hexagonal TaMoSi [No. 189], (10-10) slab, thickness t = 6.0 Å / rev-vdW-DF2 / work function 4.8 eV
triclinic ordered BaSb0.75As0.25 [No. 1] / r²SCAN / density 5.296 g/cm³ / mean distance to the nearest neighbour 3.087 Å / lattice constant a 6.655 Å / lattice constant b 7.139 Å / lattice constant c 7.159 Å / mean distance from Sb to its nearest neighbour 2.814 Å